Calculated properties

At the r2SCAN meta-GGA level, an In atom (bonded to 5 O; 3.95 Å from the defect) at interstitial H (charge +1; as a hydroxyl; nearest metals Ga at 2.3 Å, Ga at 2.3 Å, Zn at 2.5 Å, In at 2.9 Å and In at 3.0 Å) in amorphous InGaZnO4 of low density (5.53 g/cm³) (remark: not checked against measurements; a learned potential made the glass; includes a lasting rearrangement of the glass; without the cell's charged background, about 0.2 eV higher per unit of positive charge; with the core hole its sign may differ) shows an initial-state indium 1s core-electron binding energy minus its mean value in the film without defects of -0.18 eV and a change in the atom's initial-state In 1s binding energy on introducing the defect of -0.04 eV.